amorphous phase of In-Ga-Zn-O with 2:3:1 cation stoichiometry, O vacancy holding one H (charge 0; as H on metal; the missing O was bonded to 2 In and 2 Ga; nearest metals Ga at 2.0 Å, Ga at 2.0 Å, In at 2.5 Å, In at 2.5 Å and In at 3.5 Å) by LAK on r2SCAN geometries (remark: not checked against measurements; a learned potential made the glass; this form is never the stable one in HSE06) → square root of the second central moment of the full EPR spectrum due to In, Ga and H hyperfine interactions 136.3 mT, second-moment width √M2 of the full In, Ga and H ESR hyperfine envelope omitting the nucleus with the largest share of M2 18.2 mT, participation ratio (PR) of the spin density as a fraction of a roughly 170-atom cell 0.029
amorphous phase of In-Ga-Zn-O with 1:3:6 cation stoichiometry, O vacancy with one H 4.0 Å away (charge 0; as H on metal; the missing O was bonded to 1 Ga and 3 Zn; the metals nearest to the vacant site are Zn at 1.6 Å, Zn at 1.7 Å, Zn at 1.8 Å, Zn at 3.5 Å and Zn at 3.5 Å) by r²SCAN (remark: not checked against measurements; a learned potential made the glass; this form is never the stable one in HSE06) → square root of the second central moment of the full EPR spectrum due to In, Ga and H hyperfine interactions 5.8 mT, second-moment width √M2 of the full In, Ga and H ESR hyperfine envelope omitting the nucleus with the largest share of M2 2.6 mT, participation ratio (PR) of the spin density as a fraction of a roughly 150-atom cell 0.047
low-density amorphous InGaZnO₄ (5.24 g/cm³), O vacancy holding one H (charge 0; as H on metal; the missing O was bonded to 2 In and 1 Ga; nearest metals Ga at 1.9 Å, In at 2.3 Å, In at 2.4 Å, In at 2.9 Å and Ga at 3.2 Å) by LAK on r2SCAN geometries (remark: not checked against measurements; a learned potential made the glass; this form is never the stable one in HSE06) → square root of the second central moment of the full EPR spectrum due to In, Ga and H hyperfine interactions 722.4 mT, second-moment width √M2 of the full In, Ga and H ESR hyperfine envelope omitting the nucleus with the largest share of M2 16.1 mT, participation ratio (PR) of the spin density as a fraction of a roughly 170-atom cell 0.032